Calculated properties

According to DFT (LDA), the tetragonal ZnPt2Sc(100) surface (#119) (3.8-Å-thick slab) (remark: doubtful) has a work function φ of 3.85 eV.
According to r2SCAN+D3(BJ), I substituting for Se (site 3 of 3) in rhombohedral Mo4Se7S (#160) (1 out of 14) has a cell length a of 6.600 angstrom, a lattice parameter c of 19.69 angstrom, a ⟨d⟩ from the doped site to its 3 NNs of 2.807 angstrom and a relative change in volume per atom of 2.281 %.
At the r2SCAN+rVV10 level, a neutral Y vacancy (next to 1 Ag, 12 Ni and 3 Y) in Y3Ni8Ag (Cm) (36-atom cell, from the pure elements) shows a formation energy of 2.42 eV.
At the DFT-HSE06 level, Mn substituting for Ca in orthorhombic CaGe2O5 (#55) (1 out of 4) shows a calculated maximum bandgap in the neighbourhood of the Fermi energy of 3.885 eV, a calculated E_gap (HOMO-LUMO) of 3.885 eV, a M_tot per cell of 5 μB and a maximum local spin moment of 4.509 μB.